crystal; space group; system; theory; remark; result
H-terminated Si(001)-(2×1) except at the reaction site; -; "reaction Cl* + H* → HCl(g) (recombinative desorption; both atoms leave one Ge atom) with both atoms from the first of two neighbouring top atoms that aren't dimerised (GeH-Cl and GeH-H), 2.36 nm² supercell"; r2SCAN+rVV10; this method missed its lab check on barriers; "ΔE‡ 1.89 eV; E_b,rev referenced to the adsorbed products 0.65 eV"
α-AlF3; R-3c; Zn on Al's site; DD-RSH-CAM; "a lower state may be missing; a further charge may be stable; this method missed its lab check"; "highest stable charge state 1 e; lowest stable charge state q -1 e"
isolated Ir_ad on Cu(111) (biaxial tension, ε = 3%); -; -; RPBE; "the same calculation in r2SCAN+rVV10 missed its lab check on metal adatoms; functionals disagree on its spin"; adsorption energy relative to the free atom (negative = bound) -3.609 eV
SrTiO3/CaZrO3 superlattice (perovskite structure, (111) orientation); -; 2 and 2 cation planes in turn, stress-free, space group R3; r2SCAN+rVV10; not checked against measurements; "⟨Sr–X⟩ bond length 2.708 Å; shortest nearest-neighbour bond length at Sr sites 2.512 Å; CN_eff(Sr) 9.7; maximum atomic displacement of Sr relative to its ideal position 0.13 Å; ⟨Ca–X⟩ bond length 2.396 Å; shortest nearest-neighbour bond length at Ca sites 2.307 Å"
gaseous NiF(dmap); -; name: (1-dimethylamino-2-propoxo)fluoronickel; binary-encounter-Bethe (BEB) theory on Hartree-Fock orbitals with an ωB97M-V threshold; "not checked against measurements; its ionization threshold is unsure; Hartree-Fock's electronic state may differ from DFT's"; "peak total electron-impact ionisation cross-section 18.6 Å²; electron energy E_max at peak ionization cross section 94 eV"
MoOCl4/Mo3Si(110) (Si-terminated); -; -; rev-vdW-DF2; this method missed its lab check; "adsorption energy, with more negative values meaning stronger binding -3.48 eV; E_form using solid Mo and HCl, H2O and H2 gases as references -4.28 eV"
amorphous Al2O3 with 7.2 OH per nm²; -; "reaction [C3H7O]* + MoCl5 → Cl* + [C3H7O]MoCl4 at a full inhibitor layer of isopropanol (bound by iPrOH + OH* → C3H7O* + H2O; 3.6 per nm²), less one molecule per cell,, 1.11 nm² cell, gas at 10 Pa"; transition-state theory on optB88-vdW//r2SCAN+rVV10; "not checked against measurements; an unconfirmed saddle; one patch of a glass that a learned potential made; the slab has a lower form; with estimated vibrations"; "log10 of the net rate per site in s⁻¹ at 250 °C, ignoring competing reactions 4.1; log10 of the net rate per site in s⁻¹ at 400 °C, ignoring competing reactions 3.6; log10 of the net rate per site in s⁻¹ at 550 °C, ignoring competing reactions 2.7"
α-cristobalite SiO2(101) terminated by 4.9 non-geminal single silanol groups per nm²; -; reaction O-H* + SiMe(OMe)3 → O-SiMe(OMe)2* + MeOH (first ligand exchange), 1.63 nm² supercell; ωB97M-V//r2SCAN+rVV10; "r2SCAN+rVV10 missed its lab check on barriers; a higher saddle may lie on the way"; "ΔE‡ (from the adsorbed state) 1.32 eV; relative energy of the transition state (zero = separated reactants) 0.23 eV; E_b,rev referenced to the adsorbed products 1.31 eV"
gas-phase dissociative electron attachment e⁻ + RuMeCl3 → RuMeCl2 + Cl⁻; -; -; PBE0-D3(BJ)//ωB97X-D3(BJ); "not checked against measurements; a ground state's spin is unsure"; 0 K thermochemical threshold energy -1.00 eV
transition state for the gas-phase protolysis reaction NbF5 + HCl → NbClF4 + HF; -; singlet-state reaction; ωB97X-D3(BJ); -; "abs(ν_imag) 638 cm⁻¹; net charge of the first reactant fragment from Hirshfeld population analysis -0.01 e"
surface reaction Ta(C2H5)(CH3)3Cl_ads + H_ads → Ta(CH3)3Cl_ads + C2H6_ads on Al-terminated Al3Ta(110); -; -; RPBE//rev-vdW-DF2; "a lower minimum lies just before the saddle; only an estimate, as no saddle converged"; activation barrier with respect to the separately adsorbed reactants 0.38 eV
amorphous SiBCN containing 8 atomic percent hydrogen (modeled as Si28B24N54C8H10); -; reaction Si-N + H2 → Si-H + H-N of one molecule with one Si-N bond, at one 1.9 Å bond picked for a low product, with the attacked Si bonded to 3 N and 1 C, and the leaving N to 1 B and 2 Si at angles of 103° and 154° to the bond; rev-vdW-DF2 on r2SCAN+rVV10 geometries; "the same calculation in r2SCAN+rVV10 missed its lab check on reaction energies; the glass is a bond-switching model; other bonds change too; this glass's gap and easiest reactions may be those of defects"; reaction energy ΔE referenced to the isolated molecule and the bare glass, negative if favorable -1.52 eV
RuCp2 adsorbed on hydroxylated β-Ga2O3(010), with 5.8 terminal OH and 5.8 bridging OH per nm²; -; associative (non-dissociative) adsorption at 0.73 nm⁻²; r2SCAN+rVV10; -; "shortest adsorbate-surface C(ads)···Ga(surf) contact (non-bonded) 3.00 Å; largest Ru-C bond length change upon adsorption 0.021 Å"
Pca2₁ ZrO2 with In on 3.12% and Nb on 3.12% of the cation sites; -; cell and ions relaxed to zero stress, single Zr30InNbO64 SQS cell; HSE; -; "ε_r^S (static, mean) 25.3; ε_aa(0) at fixed strain, a being the long axis 21.2; clamped static relative permittivity along b 27.4; ε_c at fixed strain (static, polar axis) 27.2"
freestanding anatase (I41/amd) TiO2 (001) slab with 8 cation layers; -; clean surface; one-shot HSE06 on r2SCAN+rVV10 orbitals and geometries; "this method missed its lab check; the k-mesh can miss a band edge"; average bulk-referenced IP of the two surfaces 7.93 eV
underdense amorphous InGaZnO4 of density 4.75 g/cm³; -; "O atom (bonded to 2 In and 1 Zn; 2.92 Å from the defect) at an O vacancy (charge 0; the missing O was bonded to 2 In, 1 Ga and 1 Zn; nearest metals Zn at 1.8 Å, Ga at 1.9 Å, In at 2.6 Å, In at 2.6 Å and Ga at 3.3 Å)"; r²SCAN; "not checked against measurements; a learned potential made the glass; with the core hole its sign may differ"; "initial-state O 1s core-level binding energy shift relative to the O average in the defect-free film -0.52 eV; O 1s binding energy shift in the initial-state approximation, relative to the same atom without the defect 0.06 eV"